crystal & symmetry & system & functional & remark & result \\
\hline
the reaction Ru(acac)2(CO)2* → Ru(acac)(CO)2* + acac* on Ru(0001) precovered with 7.5 H per nm² & - & 1.59 nm² cell, acac: acetylacetonate & harmonic transition-state theory on RPBE//rev-vdW-DF2 & the saddle is mainly another motion than the bond's breaking; may be too fast, as any rise to the separated fragments isn't counted; the reactant is unbound in this method, so this means little & decadic logarithm of the forward rate coefficient in s⁻¹ at 200 °C 5.3; decadic logarithm of the forward rate coefficient in s⁻¹ at 300 °C 6.8; decadic logarithm of the forward rate coefficient in s⁻¹ at 400 °C 7.8 \\
amorphous SiO$_2$ with 4.1 OH/nm² & - & reaction O-H* + Ru(EtCp)2 → O-Ru(EtCp)* + EtCpH (Ru(EtCp)2 = bis(ethylcyclopentadienyl)ruthenium) at a full inhibitor layer of hexamethyldisilazane (bound by SiMe3(NHSiMe3) + H* → SiC3H9* + SiC3H11N; 2.8 per nm²), in-plane cell area 1.45 nm² & optB88-vdW//r2SCAN+rVV10 & not checked against measurements; from a constrained structure, not a true saddle; one patch of a glass that a learned potential made; the slab has a lower form & transition-state energy relative to the separated reactants 4.59 eV; activation barrier relative to the adsorbed state 5.40 eV \\
bare W(110) slab & - & Hf atom (in C10H9ClHf; bonded to 10 C and Cl, and to 3 W of the surface) of reacted HfCp2Cl2 (split into C10H9ClHf (on W), H (on W) and Cl (on W)), surface concentration Γ = 0.88 nm⁻² & r2SCAN ΔSCF on r2SCAN+rVV10 geometries & not checked against measurements; other products may be lower; less sure for a transition metal in a compound & core-level Hf 4f7/2 binding-energy shift (relative to Hf bonded to 2 Cl and 10 C in gaseous HfCp2Cl2, after adding the adsorbate-free surface's work function) -1.83 eV; initial-state part of the Hf 4f7/2 shift (relative to Hf bonded to 2 Cl and 10 C in gaseous HfCp2Cl2, after adding the adsorbate-free surface's work function) 0.74 eV; final-state (screening) part of the Hf 4f7/2 shift (relative to Hf bonded to 2 Cl and 10 C in gaseous HfCp2Cl2, after adding the adsorbate-free surface's work function) -2.57 eV \\
dissociative ionization of gaseous Mo(C$_6$H$_6$) by electron impact yielding Mo⁺ + C$_6$H$_6$ + 2 e⁻ & - & - & B2GP-PLYP-D3(BJ)//ωB97X-D3(BJ) & not checked against measurements & thermodynamic threshold (T = 0 K) 8.52 eV \\
amorphous Si$_3$N$_4$, surface groups: 4.3 NH$_2$/nm² + 4.3 NH/nm² & - & reaction N-H* + Ru(dmpd)2 → N-Ru(dmpd)* + Hdmpd (Ru(dmpd)2 = bis(2,4-dimethylpentadienyl)ruthenium), cell footprint 1.16 nm², gas pressure set to 10 Pa & transition-state theory on r2SCAN+rVV10 & not checked against measurements; its edge-sharing tetrahedra may be unusually reactive; one patch of a glass that a learned potential made; the slab has a lower form & activation energy from the local Arrhenius slope for gaseous product desorption at 250 °C 1.36 eV; log10 of the pre-exponential factor for product desorption in s⁻¹ at 250 °C 20.3; log10 of the desorption rate constant of the gaseous product in s⁻¹ at 250 °C 7.2 \\
amorphous In-Ga-Zn-O (In:Ga:Zn = 2:1:1) & - & In atom (with a share of the trapped electrons; neighbours O at 2.09, 2.26 and 2.32 Å; nearest metal Zn at 2.60 Å; 3.84 Å from the defect) at interstitial H (charge -1; as a hydroxyl; nearest metals Ga at 2.4 Å, Zn at 2.5 Å, In at 2.6 Å, Zn at 2.7 Å and Ga at 3.1 Å) & r2SCAN meta-GGA & not checked against measurements; a learned potential made the glass; metals trap two of the electrons, and in HSE06 such forms are almost never as stable as charge +1; includes a lasting rearrangement of the glass; without the cell's charged background, about 0.2 eV higher per unit of positive charge; with the core hole its sign may differ & In 1s binding energy shift in the initial-state approximation, relative to the In mean in the pristine film 0.48 eV; initial-state In 1s core-level binding energy shift relative to the same atom in the defect-free structure 0.35 eV \\
the aqueous cleavage of the Si-C bond of Si(OH)3-CH2OH (a cluster model of a low-k film, as made or after a plasma) by acid hydrolysis with H3O⁺ & - & 3 further explicit waters, etchant at 1 mol/L, an alternative to the lowest path found, associative path & ωB97M-V/C-PCM//B3LYP-D4 & this method missed its lab check; probably too high, as the hydronium must stay beside the bond & effective activation Gibbs energy at 25 °C (maximum rise above the lowest preceding minimum, reactants included) 194.0 kJ mol⁻¹ \\
isolated slab with 3 metal-atom layers built from bulk P21/c HfO$_2$ in the ($\bar{1}$01) orientation & - & zero adsorbate coverage & r2SCAN+rVV10 & not checked against measurements; the film left that phase as it relaxed, and what it became depends on the search & average bond distance in metal layer 1 counting inward from the surface (mean of top and bottom) 2.063 Å; average bond distance in metal layer 2 counting inward from the surface (mean of top and bottom) 2.119 Å \\
ZrO$_2$:Sr (Pca2₁, 3.12% cation-site substitution, 1.56% of O sites vacant for charge balance) & - & (111)-oriented film at 0% epitaxial strain, biaxial, one Zr$_{31}$SrO$_{63}$ special quasirandom structure, uniform switching through the t-phase & DFT (PBEsol) & the same calculation in r2SCAN+rVV10 missed its lab check; real films switch at far lower fields & intrinsic coercive field from max. dE/dP along the path, forward switching 8.1 MV/cm; E$_c$,int from the path's maximum slope, backward direction 5.0 MV/cm \\
bulk HfF4 & C2/c & etch reaction HfF4(s) + 2 HCOOH(g) → HfF2(HCOO)2(g) + 2 HF(g) & RPBE//r2SCAN+rVV10 & only r2SCAN+rVV10 has a lab check's verdict & total reaction energy per atom removed 1.27 eV \\
α-AlF$_3$ & - & Al-site Ge, chemical potentials referenced to the elemental phases & r2SCAN with HSE06 band edges & not checked against measurements & defect formation enthalpy with the Fermi energy at midgap 6.16 eV; stable charge state q at midgap E$_F$ 1 e \\
interstitial Cu in a-SiOₓ with stoichiometry parameter x = 1.5 & - & charge: 0, configurational average over supercells & PBEsol on r2SCAN geometries & not checked against measurements; the glass is a bond-switching model & barrier to diffuse 10 Å from its lowest-energy site 1.15 eV \\
Ru(C$_2$H$_3$N$_3$)$_2$(H$_2$O)$_4$³⁺ (aq) & - & octahedral, doublet, ligand bound by 2 ring N, protonated at ring N ×2; ligand, in any protonation state: 1,2,4-triazole & B3LYP-D4/C-PCM with no outer waters & - & length of the O–H bond to the most positive H atom 0.973 Å; ZPVE 599.7 kJ mol⁻¹; ruthenium coordination number (CN) 6 \\
B + Ta system (two neutral atoms in free space) & - & pair energy minus the sum of the isolated-atom energies, lowest state found & scalar-relativistic Hartree-Fock & not checked against measurements; lacks spin-orbit coupling, which matters here & interatomic potential energy U(r) at r = 0.7 Å 189.7 eV; interatomic potential energy U(r) at r = 0.8 Å 112.8 eV; interatomic potential energy U(r) at r = 0.9 Å 67.64 eV; interatomic potential energy U(r) at r = 1 Å 41.30 eV; interatomic potential energy U(r) at r = 1.1 Å 25.83 eV; interatomic potential energy U(r) at r = 1.2 Å 16.04 eV \\
Ir_Ta in a-Ta$_{39}$Al$_{14}$N$_{47}$ & - & averaged over sites & RPBE on r2SCAN geometries & not checked against measurements; a learned potential made the glass & formation energy of the substitutional atom, bulk Ir and Ta references 2.08 eV \\
amorphous InGaZnO$_4$ quenched at 270 K/ps & - & Zn atom (bonded to 5 O; 2.73 Å from the defect) at interstitial H (charge +1; as a hydroxyl; nearest metals Ga at 2.3 Å, Ga at 2.7 Å, Zn at 2.7 Å, In at 2.8 Å and Zn at 3.0 Å) & r2SCAN meta-GGA & such values missed their lab check; a learned potential made the glass & ⁶⁷Zn quadrupole coupling constant (C_Q) 17.5 MHz; asymmetry η$_Q$ of the quadrupole coupling tensor 0.76 \\